{"formula": "gas-phase ligand exchange Pt(CH3)3Cp + GeH4 → PtH(CH3)2Cp + GeH3CH3", "xc": "ωB97M-V//ωB97X-D3(BJ)", "remark": "not checked against measurements", "ΔH of reaction at 298 K [kJ mol⁻¹]": -42.5, "reaction free energy ΔG at 100 °C and 1 bar [kJ mol⁻¹]": -48.9, "reaction free energy ΔG at 200 °C and 1 bar [kJ mol⁻¹]": -51.0, "reaction free energy ΔG at 300 °C and 1 bar [kJ mol⁻¹]": -53.2, "reaction free energy ΔG at 400 °C and 1 bar [kJ mol⁻¹]": -55.4}
{"formula": "protonolysis reaction WOF4(g) + CH3SH(g) → WO(CH3S)F3(g) + HF(g)", "xc": "PW6B95-D3(BJ)//ωB97X-D3(BJ)", "remark": "the same calculation in ωB97M-V missed its lab check on transition metals' reaction enthalpies", "ΔH of reaction at 298 K [kJ mol⁻¹]": 46.0}